Computed values

Calculations on a two-dimensional crystal of GeBiSbS4 with DFT (PBEsol) yield a mean nearest-neighbour distance of 2.653 Å, a thickness between the outermost atoms of 9.871 Å, a unit-cell edge length a of 3.850 Å and a mean distance between the S site and its first-shell neighbors of 2.776 Å.
Calculations on Sn2CSi5 (space group Cmm2, #35) (uniaxially strained by -3% along [100], zero transverse strain) with DFT (PBEsol) yield a computed bandgap of 0.0 eV.